DFT results

| crystal | symmetry | system | method | remark | energy of O2's fragments side by side in RPBE [eV] |
|---|---|---|---|---|---|
| TlCu$_6$S$_4$ | #139 | (001) face | RPBE | on (001), next to S | -0.76 |
| NaCu2O2 | Pnma | (001) surface | RPBE | on (001), next to Cu and Na | 1.76 |
| Ag$_5$Au$_5$Zn$_2$ | #12 | (311) face | RPBE | on (311), next to Ag, Au and Zn | -1.84 |